First-principles data

Crystal	Case	Theory	Remark	Lower limit of log10 of the uptake rate on W(110) over that on fluorinated Si3N4 (250 °C)	Lower limit of log10 of the uptake rate on W(110) over that on fluorinated Si3N4 (350 °C)	Upper limit of log10 of the uptake rate on W(110) over that on fluorinated Si3N4 (250 °C)	Upper limit of log10 of the uptake rate on W(110) over that on fluorinated Si3N4 (350 °C)
bare W(110) versus amorphous Si3N4 with 4.3 F and 4.3 NH per nm²	initial uptake of tetrakis(dimethylamido)hafnium after the inhibitor aniline (100 Pa; a full layer wherever it stays), precursor supplied at 10 Pa	transition-state theory on optB88-vdW//r2SCAN+rVV10 (no better than guessing on published processes)	r2SCAN+rVV10 missed its lab check on sticking probabilities; first steps on ideal surfaces, not a film's selectivity; one patch of a glass that a learned potential made; the limits are for a further step that takes 1 s or no time; the slab has a lower form; this approach missed its lab check on selectivity; uptake on W(110) is rough	-5.3	-5.1	-3.5	-3.0